Simulation summary

Ti4SiN2 (Cmcm, orthorhombic), neutral antisite Ti on the Si sublattice, 42-atom cell, chemical potentials of the pure elements / MACE-MPA-0 (machine-learned potential) / energy of formation: 2.8 eV
Cs2Cd2Br5Cl (I4/mmm, tetragonal) / LAK / E_form: -1.7 eV/atom
La2SiGe (P2_1/m, monoclinic) / PET-MAD-S 1.6 (machine-learned potential) / excess enthalpy over a mechanical mixture of Cmcm LaGe and Cmcm LaSi: 11.21 meV per atom
BaCaB4F16 (C2/m, monoclinic) / r2SCAN (remark: doubtful) / harmonic mean of the directional hole effective masses: 4.583 m₀
Ti2TaGe(110) surface (P4/mmm, tetragonal), 11.7 Å thick film / r2SCAN / density of states within about 0.2 eV of the Fermi energy: 0.887 states/eV per atom
GaNbO4(110) surface (I4_1md, tetragonal), 4.6 Å thick film / vdW-DF3-opt2 / CBM depth below vacuum: 4.8 eV
Pt2Co4NiAl7 (Pm) / r2SCAN / E_form: -0.7 eV/atom
A15 Mo3Al, Nb-for-Al substitution, 1 of 8 replaced / r2SCAN / density of states within about 0.4 eV of the Fermi energy: 0.474 states/eV per atom
SrCuAs(11-20) surface (P-6m2, hexagonal), 10.4 Å thick film / r2SCAN / CBM depth below vacuum: 3.1 eV
Al3N2As (I-4m2, tetragonal), with -0.75% equibiaxial strain parallel to (001) in the ordered crystal's frame / HISS / density of states within about 0.4 eV of the Fermi energy: 0.043 states/eV per atom
Hf4ZrC4N (R3m, rhombohedral) / PBEsol / density of states within about 0.4 eV of the Fermi energy: 0.164 states/eV per atom
Co6Al7Ga (Pm, monoclinic) / r2SCAN / density of states within about 0.4 eV of the Fermi energy: 0.661 states/eV per atom / excess enthalpy over a mechanical mixture of R-3m Co3Ga4 and R-3m Co3Al4: -6.314 meV per atom